Simulation summary

| Formula | Case | Method | Remark | ⁶⁷Zn NMR quadrupolar coupling parameter C_Q [MHz] | Quadrupole asymmetry parameter η |
|---|---|---|---|---|---|
| amorphous InGaZnO4 cooled from the melt at 270 K/ps | Zn atom (bonded to 5 O; 3.85 Å from the defect) at an O vacancy holding one H (charge +1; as H on metal; the missing O was bonded to 2 In and 1 Zn; nearest metals Zn at 1.9 Å, In at 2.1 Å, In at 2.3 Å, Ga at 3.2 Å and Ga at 3.3 Å) | DFT-r2SCAN | such values missed their lab check; a learned potential made the glass | 33.3 | 0.27 |